Simulation summary

Q: What does PBEsol give for La2CoAlO6 (R-3, rhombohedral)?
A: The bulk modulus B_0 is 198 GPa.

Q: What does PBEsol give for PdNiAuIn2 (P3m1, trigonal)?
A: The bulk modulus B_0 is 128 GPa.

Task: estimate the MACE-MPA-0 (machine-learned potential) result for ordered K2.5Li0.5Sb (R-3m, rhombohedral).
Answer: bulk modulus B_0 15 GPa

Q: What does EAM (force field) give for FeCo4Pt (P6/mmm)?
A: The bulk modulus B_0 is 209 GPa.

Task: estimate the PET-OMat-S (machine-learned potential) result for Ti4NbN4 (I4/m).
Answer: bulk modulus B_0 242 GPa

Q: What does PBEsol give for aluminium vanadate (AlVO4) (Cmcm, orthorhombic)?
A: The bulk modulus B_0 is 114 GPa.

Q: What does PET-MAD-S 1.6 (machine-learned potential) give for Sr4CaZn (P4/mmm, tetragonal)?
A: The bulk modulus B_0 is 14 GPa.

Task: estimate the PET-MAD-S 1.6 (machine-learned potential) result for mercury polonide (HgPo) (P3121, trigonal).
Answer: bulk modulus B_0 16 GPa

Task: estimate the BEEF-vdW result for Ca2RhAgN (P4/mmm, tetragonal).
Answer: bulk modulus B_0 67 GPa

Q: What does EAM (force field) give for FePd3Pt (Cm)?
A: The bulk modulus B_0 is 219 GPa.

Task: estimate the PET-MAD-S 1.6 (machine-learned potential) result for ordered Cd0.25Hg0.25Zn0.5Se (Pm, monoclinic).
Answer: bulk modulus B_0 52 GPa

Task: estimate the EAM (force field) result for Ta2MoCo (P4/mmm, tetragonal).
Answer: bulk modulus B_0 182 GPa